First-principles data

Task: estimate the r²SCAN+D3(BJ)-ATM result for C₁₈Br₆ (space group #43).
Answer: calculated VBM–CBM gap 1.71 eV

Task: estimate the DFT (LDA) result for C22H24S2 (space group P-1) (at 1.5 GPa) (remark: doubtful).
Answer: harmonic average of the effective mass of holes over crystal directions 2.562 m_0